Relaxed structures from a DFT study of interstitial F at the P core of the 90° Shockley partial in InP (F-43m)

They can include metastable forms and reference structures, such as a clean host or a free molecule. Learned potentials proposed many of the starting structures, and made any amorphous part.

The defect in the dipole's cell (FIn288P288, charge -1), relaxed in r2SCAN:
577
Lattice="20.4103 -20.5032 0.021 22.9027 20.5032 -0.0398 0 0 16.707" pbc="T T T"
P 16.277 -14.095 0.014
In 18.695 -13.241 0.013
P 11.415 -10.66 0.024
P 18.673 -10.676 0.006
P 21.136 -7.263 0.002
P 28.292 -7.276 -0.002
In 8.949 -6.362 0.019
In 23.545 -6.4 -0.002
In 30.692 -6.449 0.018
P 30.752 -3.889 0.002
P 37.691 -3.934 -0.005
P 8.85 -3.808 0.018
In 3.958 -2.975 0.011
In 18.93 -2.986 -0.004
In 1.084 0.418 0.033
In 8.183 0.406 0.037
In 37.38 0.444 -0.005
P 22.074 2.989 -0.013
In 39.269 3.836 0.003
In 17.378 3.9 -0.007
In 24.491 3.863 -0.016
P 17.443 6.442 0.001
P 24.602 6.418 -0.008
P 31.886 6.358 0.038
In 19.833 7.283 -0.007
In 27.023 7.266 -0.001
In 34.309 7.258 -0.003
P 12.647 9.786 -0.018
P 19.842 9.832 0
P 27.054 9.827 -0.005
In 15.042 10.623 0.026
In 22.238 10.691 -0.011
In 29.474 10.686 0.009
P 22.184 13.244 -0.017
P 29.44 13.249 -0.012
In 17.389 14.029 -0.007
In 24.584 14.11 -0.018
P 24.451 16.663 -0.031
In 19.644 17.478 -0.027
P 3.522 -0.44 0.074
In 31.88 3.774 0.11
P 15.005 13.167 0.079
In 14.545 0.593 0.195
In 33.15 -3.12 0.271
P 33.839 -0.663 0.857
In 12.055 0.595 1.464
P 35.867 -0.663 1.737
P 12.753 -3.716 1.929
In 12.672 -6.294 2.032
P 30.023 -0.498 2.005
In 25.391 0.444 1.986
F 38.17 1.205 2.043
P 11.426 3.038 2.013
In 6.753 3.893 2.034
In 13.788 3.94 2.046
In 9.062 7.275 2.029
P 17.667 -17.472 2.1
In 20.055 -16.633 2.101
P 19.923 -14.078 2.097
P 27.08 -14.063 2.067
In 15.031 -13.264 2.104
In 22.324 -13.234 2.093
P 15.036 -10.682 2.097
P 22.288 -10.677 2.089
P 29.444 -10.687 2.075
In 31.855 -9.91 2.085
In 10.215 -9.757 2.118
In 17.463 -9.823 2.097
In 24.686 -9.82 2.088
P 31.837 -7.375 2.087
P 17.517 -7.255 2.1
P 24.719 -7.265 2.085
P 10.23 -7.17 2.105
In 19.943 -6.404 2.092
In 27.118 -6.424 2.083
P 27.22 -3.866 2.073
P 5.221 -3.814 2.11
P 20.099 -3.843 2.096
In 36.489 -3.136 2.087
In 22.523 -2.968 2.077
In 29.615 -3.04 2.09
In 7.643 -2.912 2.144
In 15.28 -2.927 2.059
P 15.908 -0.44 2.116
P 22.948 -0.428 2.055
In 4.778 0.428 2.135
In 18.28 0.425 2.105
In 40.721 0.468 2.063
P 4.391 2.976 2.075
P 18.509 2.982 2.08
P 25.712 2.991 2.059
In 35.577 3.727 2.083
In 28.169 3.823 2.069
In 20.901 3.854 2.08
P 35.505 6.332 2.073
P 21.007 6.41 2.083
P 28.246 6.391 2.08
P 13.841 6.474 2.079
In 30.682 7.238 2.13
In 16.246 7.262 2.09
In 23.407 7.278 2.082
P 16.245 9.805 2.111
P 23.438 9.836 2.081
P 30.707 9.822 2.097
In 18.635 10.663 2.09
In 25.847 10.7 2.081
P 18.583 13.211 2.091
P 25.811 13.26 2.073
In 20.972 14.079 2.076
In 28.226 14.13 2.079
P 20.845 16.624 2.062
In 23.219 17.536 2.054
P 22.783 20.065 2.055
In 34.22 -6.557 2.215
P 33.046 2.879 2.246
P 7.235 -0.374 2.255
P 34.149 -4.029 2.391
In 32.334 0.415 2.628
P 12.32 -0.417 3.855
In 37.171 0.492 3.871
In 28.822 0.431 4.041
In 11.643 -2.882 4.089
P 39.616 -0.49 4.145
P 26.439 -0.44 4.13
In 1.117 0.424 4.135
P 14.925 2.972 4.119
P 7.876 3.106 4.144
In 39.274 3.83 4.121
In 10.267 3.938 4.112
P 10.257 6.48 4.119
P 24.435 16.65 4.143
In 19.658 17.502 4.148
P 21.235 -17.521 4.189
In 23.629 -16.664 4.19
P 16.278 -14.102 4.186
P 23.508 -14.107 4.182
In 25.901 -13.253 4.174
In 18.695 -13.246 4.182
P 11.419 -10.669 4.198
P 18.677 -10.684 4.181
P 25.854 -10.7 4.174
In 28.25 -9.874 4.168
In 13.834 -9.764 4.175
In 21.089 -9.831 4.178
P 21.139 -7.271 4.176
P 28.248 -7.332 4.172
P 13.86 -7.178 4.154
In 30.661 -6.594 4.181
In 16.311 -6.363 4.184
In 23.543 -6.403 4.171
In 9.029 -6.232 4.196
P 30.639 -4.071 4.159
P 37.702 -3.897 4.187
P 16.432 -3.8 4.19
P 23.684 -3.847 4.166
P 9.065 -3.626 4.202
In 3.933 -2.987 4.188
In 18.899 -2.965 4.177
In 26.089 -2.987 4.16
P 3.531 -0.446 4.178
P 19.364 -0.434 4.233
In 14.717 0.4 4.193
In 21.794 0.436 4.174
P 29.36 2.949 4.181
P 22.089 2.987 4.163
P 36.822 3.016 4.195
In 17.313 3.83 4.161
In 24.507 3.855 4.151
P 17.409 6.388 4.178
P 24.619 6.418 4.162
P 31.882 6.35 4.242
In 19.804 7.25 4.17
In 34.312 7.245 4.166
In 12.654 7.286 4.167
In 27.038 7.281 4.164
P 12.642 9.824 4.172
P 19.828 9.804 4.174
P 27.081 9.85 4.164
In 15.052 10.612 4.208
In 22.224 10.674 4.17
In 29.503 10.734 4.175
P 22.175 13.227 4.165
P 29.509 13.316 4.161
In 17.39 14.056 4.18
In 24.573 14.097 4.158
In 31.863 3.767 4.326
P 15.027 13.148 4.259
In 8.357 0.587 4.383
In 32.93 -3.126 4.47
P 32.255 -0.633 5.11
In 10.843 0.589 5.652
P 30.179 -0.633 5.941
P 36.159 -0.462 6.071
In 29.587 -3.126 6.233
In 40.853 0.419 6.18
In 25.356 0.46 6.246
P 11.433 3.037 6.176
In 20.891 3.84 6.247
In 13.823 3.856 6.222
In 28.132 3.856 6.241
P 13.837 6.412 6.237
In 9.068 7.277 6.22
In 23.406 7.265 6.249
P 25.802 13.243 6.245
In 28.215 14.108 6.243
P 20.845 16.633 6.243
In 23.226 17.522 6.235
P 22.881 20.072 6.213
P 17.598 -17.526 6.262
In 20.011 -16.668 6.269
P 19.901 -14.106 6.273
P 27.084 -14.065 6.276
In 22.308 -13.254 6.27
In 15.073 -13.22 6.271
P 15.052 -10.65 6.26
P 22.277 -10.693 6.269
P 29.452 -10.679 6.259
In 31.857 -9.874 6.285
In 10.216 -9.759 6.284
In 17.478 -9.813 6.266
In 24.675 -9.831 6.259
P 17.529 -7.252 6.258
P 24.707 -7.276 6.262
P 31.849 -7.334 6.293
P 10.23 -7.173 6.281
In 27.109 -6.451 6.262
In 19.952 -6.404 6.262
In 12.671 -6.296 6.266
P 27.192 -3.897 6.258
P 5.2 -3.843 6.266
P 20.104 -3.848 6.255
P 12.741 -3.712 6.271
In 22.527 -2.977 6.257
In 36.514 -3.007 6.253
In 7.61 -2.917 6.267
In 15.248 -2.911 6.301
P 6.989 -0.431 6.317
P 22.952 -0.439 6.261
In 4.617 0.424 6.299
In 18.122 0.431 6.307
P 4.385 2.983 6.265
P 18.486 2.976 6.253
P 25.691 3.003 6.251
In 6.757 3.887 6.261
In 35.627 3.874 6.295
P 21.001 6.4 6.256
P 28.235 6.416 6.261
P 35.549 6.432 6.268
In 16.231 7.244 6.268
In 30.668 7.266 6.305
P 16.243 9.792 6.294
P 23.435 9.824 6.256
P 30.702 9.841 6.271
In 18.634 10.652 6.262
In 25.845 10.684 6.252
P 18.591 13.202 6.259
In 20.976 14.083 6.255
In 34.242 -6.517 6.358
P 15.661 -0.375 6.417
P 33.216 2.939 6.431
P 34.202 -3.974 6.468
In 33.878 0.46 6.786
P 10.574 -0.433 8.029
In 37.358 0.402 8.142
In 29.134 0.435 8.183
In 25.893 -13.203 8.348
P 25.873 -10.652 8.349
In 28.278 -9.821 8.344
P 13.893 -7.226 8.331
P 37.687 -3.918 8.337
P 16.483 -3.841 8.346
P 23.695 -3.839 8.347
In 26.102 -2.961 8.339
In 11.269 -2.9 8.261
P 19.364 -0.452 8.344
P 39.748 -0.452 8.301
P 26.644 -0.433 8.256
In 21.767 0.441 8.329
P 36.875 2.94 8.346
P 7.935 2.983 8.327
P 22.073 2.989 8.34
P 29.39 2.977 8.309
P 15.004 3.106 8.334
In 39.293 3.846 8.323
In 10.294 3.894 8.276
In 17.379 3.9 8.347
In 24.49 3.864 8.337
P 10.256 6.442 8.301
P 24.601 6.418 8.345
In 12.658 7.249 8.324
In 19.834 7.285 8.346
P 12.65 9.791 8.336
P 27.054 9.828 8.347
In 22.24 10.689 8.346
P 22.187 13.243 8.345
P 29.44 13.25 8.341
In 17.392 14.039 8.341
In 24.589 14.105 8.336
P 24.458 16.659 8.324
In 19.637 17.496 8.326
P 21.216 -17.52 8.364
In 23.612 -16.659 8.366
P 16.278 -14.093 8.365
P 23.51 -14.098 8.36
In 18.698 -13.242 8.363
P 11.412 -10.653 8.382
P 18.673 -10.678 8.36
In 13.842 -9.797 8.356
In 21.088 -9.826 8.357
P 21.136 -7.264 8.356
P 28.306 -7.266 8.351
In 8.949 -6.36 8.371
In 16.333 -6.394 8.352
In 23.546 -6.401 8.352
In 30.707 -6.431 8.37
P 30.788 -3.865 8.354
P 8.85 -3.806 8.371
In 3.965 -2.978 8.367
In 18.928 -2.986 8.35
P 3.544 -0.44 8.431
In 1.121 0.428 8.372
In 8.184 0.407 8.389
P 17.444 6.443 8.355
P 31.882 6.361 8.393
In 27.022 7.267 8.351
In 34.303 7.268 8.355
P 19.842 9.835 8.354
In 15.044 10.631 8.38
In 29.473 10.687 8.361
P 15.007 13.179 8.432
In 14.545 0.593 8.549
In 31.869 3.778 8.461
In 33.194 -3.08 8.625
P 33.94 -0.61 9.233
In 12.055 0.596 9.816
P 36.008 -0.619 10.085
P 12.752 -3.714 10.283
In 25.391 0.444 10.34
P 27.083 -14.06 10.421
In 22.316 -13.244 10.447
P 15.034 -10.687 10.45
P 22.285 -10.685 10.442
P 29.45 -10.68 10.428
In 31.861 -9.899 10.438
In 24.684 -9.823 10.441
P 31.847 -7.361 10.441
P 24.721 -7.267 10.438
In 19.942 -6.406 10.446
In 27.121 -6.423 10.435
In 12.672 -6.293 10.386
P 27.23 -3.865 10.424
P 20.098 -3.845 10.449
In 36.52 -3.13 10.449
In 22.522 -2.969 10.43
In 29.628 -3.04 10.439
In 15.279 -2.926 10.413
P 30.053 -0.499 10.35
P 22.949 -0.428 10.409
In 40.843 0.448 10.408
P 4.391 2.979 10.43
P 11.428 3.04 10.366
P 18.509 2.982 10.434
P 25.709 2.991 10.413
In 35.55 3.721 10.43
In 28.163 3.824 10.423
In 6.753 3.896 10.388
In 13.79 3.942 10.399
In 20.901 3.854 10.434
P 35.504 6.323 10.424
P 21.007 6.411 10.436
P 28.243 6.392 10.434
P 13.843 6.476 10.432
In 9.065 7.28 10.382
In 16.248 7.265 10.443
In 23.408 7.277 10.437
P 23.44 9.834 10.436
In 18.636 10.67 10.443
In 25.849 10.698 10.436
P 18.581 13.222 10.444
P 25.814 13.258 10.429
In 20.97 14.088 10.431
In 28.229 14.129 10.434
P 20.835 16.642 10.417
In 23.221 17.513 10.409
P 22.842 20.059 10.409
P 17.621 -17.505 10.451
In 20.032 -16.652 10.455
P 19.91 -14.095 10.45
In 15.029 -13.27 10.456
In 17.462 -9.827 10.45
In 10.211 -9.749 10.472
P 17.516 -7.258 10.454
P 10.228 -7.165 10.459
P 5.224 -3.815 10.466
In 7.646 -2.911 10.499
P 15.907 -0.44 10.47
In 4.789 0.433 10.494
In 18.279 0.425 10.46
In 30.677 7.241 10.484
P 16.247 9.81 10.463
P 30.705 9.824 10.45
In 34.229 -6.534 10.568
P 7.242 -0.373 10.61
P 33.034 2.886 10.599
P 34.17 -3.997 10.748
In 32.362 0.412 10.987
P 12.319 -0.416 12.209
In 11.643 -2.881 12.444
P 39.558 -0.437 12.417
In 28.837 0.425 12.386
In 37.068 0.422 12.368
P 21.223 -17.519 12.544
In 23.623 -16.663 12.543
P 16.272 -14.108 12.54
P 23.504 -14.107 12.536
In 18.692 -13.252 12.538
In 25.899 -13.254 12.527
P 11.416 -10.667 12.547
P 18.674 -10.689 12.534
P 25.853 -10.7 12.528
In 28.25 -9.875 12.521
In 13.834 -9.765 12.528
In 21.087 -9.835 12.531
P 21.138 -7.274 12.528
P 28.249 -7.333 12.524
P 13.86 -7.18 12.506
In 30.662 -6.595 12.536
In 16.31 -6.364 12.537
In 23.543 -6.405 12.523
P 30.645 -4.072 12.511
P 16.431 -3.8 12.543
P 23.685 -3.848 12.516
In 3.936 -2.988 12.543
In 18.898 -2.965 12.53
In 26.091 -2.988 12.509
P 3.54 -0.446 12.533
P 26.449 -0.441 12.479
In 1.133 0.433 12.515
In 14.716 0.401 12.546
In 21.793 0.436 12.527
P 29.355 2.946 12.532
P 14.925 2.973 12.472
P 22.089 2.987 12.516
P 36.843 2.974 12.5
P 7.878 3.106 12.496
In 17.313 3.831 12.514
In 39.286 3.831 12.499
In 10.268 3.938 12.465
In 24.507 3.855 12.506
P 17.41 6.389 12.53
P 24.619 6.417 12.517
P 10.258 6.481 12.471
In 34.305 7.249 12.513
In 12.655 7.288 12.52
In 19.804 7.251 12.523
In 27.038 7.281 12.519
P 12.643 9.827 12.524
P 19.828 9.806 12.526
P 27.081 9.85 12.52
In 22.225 10.675 12.522
In 29.503 10.735 12.531
P 22.176 13.229 12.515
P 29.509 13.316 12.516
In 17.392 14.057 12.541
In 24.576 14.095 12.514
P 24.437 16.649 12.501
In 19.631 17.528 12.494
In 9.028 -6.23 12.552
P 37.692 -3.893 12.563
P 9.065 -3.625 12.557
P 19.363 -0.434 12.587
P 31.878 6.352 12.594
In 15.052 10.616 12.56
P 15.027 13.153 12.61
In 8.358 0.588 12.741
In 31.852 3.768 12.684
In 32.934 -3.126 12.831
P 32.26 -0.637 13.46
In 10.844 0.589 14.008
P 30.183 -0.636 14.294
P 36.171 -0.463 14.546
In 40.812 0.421 14.511
P 11.433 3.037 14.529
P 17.589 -17.525 14.635
In 20.006 -16.671 14.634
P 19.897 -14.108 14.629
P 27.082 -14.067 14.628
In 22.305 -13.256 14.626
In 15.07 -13.224 14.63
P 15.051 -10.654 14.612
P 22.274 -10.695 14.622
P 29.45 -10.683 14.612
In 31.855 -9.879 14.638
In 10.217 -9.761 14.637
In 17.477 -9.815 14.62
In 24.672 -9.834 14.613
P 17.529 -7.254 14.611
P 24.704 -7.279 14.614
P 31.846 -7.34 14.648
P 10.23 -7.174 14.635
In 27.106 -6.454 14.614
In 19.952 -6.405 14.614
In 12.671 -6.297 14.619
P 27.188 -3.899 14.608
P 5.2 -3.843 14.622
P 20.105 -3.849 14.607
P 12.742 -3.713 14.625
In 29.582 -3.129 14.58
In 22.528 -2.977 14.608
In 36.505 -3.007 14.64
In 7.609 -2.918 14.622
P 22.954 -0.439 14.612
In 25.36 0.458 14.594
P 4.385 2.982 14.614
P 18.486 2.977 14.607
P 25.692 3.002 14.605
In 20.891 3.84 14.6
In 6.757 3.885 14.612
In 13.823 3.856 14.575
In 28.133 3.854 14.596
In 35.62 3.866 14.614
P 13.836 6.413 14.59
P 21.001 6.4 14.609
P 28.235 6.414 14.615
P 35.546 6.426 14.6
In 16.231 7.244 14.62
In 9.066 7.274 14.573
In 23.405 7.265 14.603
P 16.242 9.792 14.645
P 23.435 9.823 14.607
P 30.702 9.84 14.625
In 18.634 10.65 14.615
In 25.845 10.684 14.607
P 18.591 13.199 14.615
P 25.801 13.243 14.6
In 20.973 14.089 14.599
In 28.215 14.107 14.598
P 20.836 16.641 14.578
In 23.219 17.526 14.587
P 22.852 20.075 14.555
In 34.239 -6.526 14.713
In 15.248 -2.911 14.654
P 6.987 -0.431 14.673
In 4.615 0.423 14.661
In 18.121 0.431 14.66
In 30.668 7.265 14.661
P 34.195 -3.986 14.828
P 15.66 -0.375 14.77
P 33.211 2.931 14.773
In 33.864 0.449 15.153
P 10.573 -0.434 16.384
In 29.13 0.435 16.536
In 11.269 -2.902 16.615
P 39.753 -0.492 16.617
P 26.641 -0.435 16.607
In 10.293 3.892 16.629
P 21.223 -17.523 16.716
In 23.614 -16.663 16.717
P 23.51 -14.101 16.713
In 25.891 -13.207 16.7
P 25.868 -10.657 16.702
In 13.843 -9.798 16.709
In 21.087 -9.825 16.71
In 28.272 -9.829 16.697
P 13.894 -7.226 16.683
In 16.334 -6.394 16.705
P 16.485 -3.841 16.699
P 23.693 -3.839 16.699
In 26.101 -2.962 16.691
P 19.366 -0.452 16.696
In 21.769 0.44 16.68
P 7.934 2.982 16.679
P 29.396 2.976 16.661
P 36.837 2.977 16.664
P 15.003 3.106 16.687
P 10.254 6.439 16.654
In 12.656 7.245 16.677
